First-principles data

Within PBEsol, tetragonal Cu3InS4 (space group I-42m) is found to have a room-temperature resistivity of 27.1 μΩ·cm.

Within PBEsol, the tetragonal Mg6Au3Sn (111) surface (space group P4/mmm) (remark: perhaps lowered by a distortion) is found to have a surface energy σ of 0.82 J/m^2.

Within r2SCAN, the tetragonal Ag2GaBTe4 (101) surface (space group I-4) is found to have a surface energy σ of 0.28 J/m^2.

Within r²SCAN+rVV10, cubic Lu3NbOs4 (space group Im-3m) is found to have a ΔHf of -0.28 eV per atom.

trigonal Ag3Zn5Al3 (space group P3m1) was studied in r2SCAN, where its crystal density equals 7.11 g cm⁻³, its energy above the convex hull of competing phases equals 22 meV/atom and its D(EF) equals 0.27 per eV per atom.

Sr2TaO4 (space group I4/mmm) was studied in r2SCAN, where its modulus of rigidity equals 67 GPa and its Young's modulus E equals 174 GPa.

Within r²SCAN+U+rVV10, orthorhombic V2IClF4 (space group Pmma) (remark: the magnetic order is undecided) is found to have a magnetic moment per atom of 0.50 μB per atom.

orthorhombic LiMgIn3P4 (space group I222) was studied in HSE06, where its theoretical Eg^dir equals 1.77 eV.

Within r2SCAN, cubic LiBiSe2 (space group Fd-3m) is found to have a ΔHf of -0.82 eV per atom.

TlMg2SbO6 (space group R3) was studied in r²SCAN+rVV10, where its magnetic moment per atom equals 0.00 μB per atom.

Sc2Co2GeSi (space group Pmc21) (element: Ge) was studied in a learned potential, harmonic, on a structure that the potential relaxed and DFT didn't, where its wavenumber of the lowest-lying q = 0 optical phonon computed with an ML potential (negative for an unstable mode) equals 126 1/cm, its MLIP highest zone-center phonon frequency without the non-analytical correction equals 401 1/cm, its lowest vibrational wavenumber among modes that double the unit cell (machine-learned force field, negative when imaginary) equals 89 1/cm, its wavenumber of the largest imaginary mode from a machine-learned force field (written as negative, 0 if absent) equals 0 1/cm, its highest phonon wavenumber calculated with a machine-learning force field equals 417 1/cm and its average phonon frequency from a machine-learning interatomic potential equals 228 1/cm.

the cubic Ca6Pb2ON (211) surface (space group Fm-3m) was studied in r2SCAN, where its surface energy σ equals 1.00 J/m^2.

wolframite-type ferric vanadate (start: r²SCAN) was studied in G0W0 from r²SCAN, where its QP gap Eg from r2SCAN-based G0W0 equals 2.14 eV, its minimum direct quasiparticle gap within a single spin channel (G_0W_0, r²SCAN starting point) equals 2.24 eV, its spin splitting of the conduction band edge (r2SCAN+G0W0) equals 0.00 eV and its valence band edge spin splitting (G0W0 on r2SCAN) equals 0.00 eV. Experimentally, FeVO4 (phase I, P-1) has a band gap of 2.1 eV.

Within HSE06, HgS (space group C2/c) is found to have a theoretical Eg of 2.59 eV. When HgS (P3121) is measured, the band gap is 2.1 eV (red form).

tetragonal CuAlSi2P4 (space group I-42m) was studied in HSE06+D3, where its magnetic moment per atom equals 0.00 μB per atom.

Within HSE06, triclinic KNa2P9 (space group P1) is found to have a mean atomic volume of 26.4 Å^3/atom.

Within r2SCAN, rhombohedral neodymium aluminum borate is found to have a ΔHf of -3.07 eV per atom.

triclinic CoRh5V6O24 (space group P1) was studied in r²SCAN+U, where its theoretical Eg equals 0.00 eV.

Within PBEsol, with HSE06's band energies, chalcopyrite copper aluminum disulfide (space group I-42d) (carriers: electrons) is found to have an electron mobility along the highest-mobility axis (full matrix elements) of 550 cm² V⁻¹ s⁻¹, a basal-plane electron mobility (tetragonal, trigonal or hexagonal crystal) of 550 cm² V⁻¹ s⁻¹, a mobility of electrons along the unique axis c of a uniaxial crystal of 430 cm² V⁻¹ s⁻¹, an electron weighted mobility μw (mobility × DOS mass^(3/2)) of 67 cm² V⁻¹ s⁻¹, an electron momentum relaxation time of 80 fs and a thermopower magnitude at an electron density of 10¹⁸ cm⁻³ from the same model of 290 μV K⁻¹.

cubic boron nitride was studied in r2SCAN, where its maximum electromechanical coupling coefficient k_t² equals 2.0 %, its maximum longitudinal piezoelectric strain coefficient equals 1.2 pC/N, its e33,max equals 1.12 C/m², its max. clamped-film piezoelectric constant e31,f equals 0.97 C/m², its highest longitudinal piezoelectric g constant equals 18.8 mV m/N and its maximum piezoelectric energy-harvesting FOM (e31,f)²/(ε_0ε_r) equals 15.2 GPa.

Within r²SCAN+rVV10, the (11-2) surface of Cs2ZnSnS4 (space group C2/c) is found to have a surface energy σ of 0.31 J/m^2.

Within Boltzmann equation in r²SCAN, with Th's mass set to 140.1, cubic Pd6ThO8 (space group Fm-3m) (temperature: 300, mass of: Th, mass: 140.1) is found to have a directionally averaged κL at 300 K from the r2SCAN phonon BTE with one element's mass altered of 37.16 W/(m K), a phonon thermal conductivity κph in the highest-κ direction at 300 K, from the Boltzmann equation with r2SCAN and a modified mass for one element of 37.16 W/(m K), a smallest principal component of the lattice thermal conductivity tensor at 300 K from the Boltzmann transport equation with r²SCAN and a modified mass for one element of 37.16 W/(m K), a κ_lat anisotropy ratio (max/min) at 300 K from the r2SCAN phonon BTE with mass substitution on a single element of 1.00, a r2SCAN BTE isotope-pure κph at T = 300 K, averaged over directions, with one element assigned a different mass of 41.94 W/(m K) and an average phonon linewidth-to-frequency ratio at 300 K from the r2SCAN Boltzmann transport equation with the mass of one element modified of 0.22 %.

orthorhombic In4As3P (space group Pmm2) was studied in r²SCAN+rVV10, where its crystal density equals 5.41 g cm⁻³, its energy above the convex hull of competing phases equals 2 meV/atom and its atomization energy per atom equals 3.27 eV per atom.

Within r²SCAN+U, tetragonal MgTiWO6 (space group P4_2nm) is found to have a magnetic moment per atom of 0.00 μB per atom.